Calculated properties

PBE predicts that the (110) surface of ordered HgSe0.5Te0.5 (space group Pmc2_1, #26) (7.7 Å thick film) has an ionization potential (IP) of 5.0 eV.